Simulation summary

We ran r²SCAN ΔSCF on r²SCAN+rVV10 geometries on a Si atom (in H8NSi3; bonded to 3 H and N; Si-N 1.70 Å) of reacted trisilylamine (split into H8NSi3 (on Si) and H (on Si)) on p(2×2) asymmetric-dimer reconstruction of clean Si(100) (surface coverage 0.85 nm⁻²) (remark: its lab check passed, but had no case like this; other products may be lower) and found that its Si 2p3/2 binding energy (referenced to the vacuum level of the adsorbate-free surface, calibrated to one measured line) is 106.61 eV, its ΔBE(Si 2p3/2) vs. the substrate peak is 2.37 eV, its ΔBE_initial(Si 2p3/2) vs. substrate peak is 1.33 eV and its final-state component of the Si 2p3/2 CLS (referenced to the substrate line) is 1.04 eV.
We ran PBEsol ΔSCF on r²SCAN+rVV10 geometries on a surface Si atom (bonded to 4 O; 1.5 Å below the surface's top heavy atom; one of 4 alike) of α-cristobalite SiO2(101) with 4.9 Si-H per nm² (remark: its lab check passed, but had no case like this) and found that its Si 2p3/2 BE (vs. E$_{vac}$, one-point calibration to experiment) is 108.13 eV.